Computed values

When Dy5Mo2O12 (C2/m) is calculated with r²SCAN (remark: 4f moments left out; the magnetic order is undecided), the magnetization M is 0.1 μB/atom.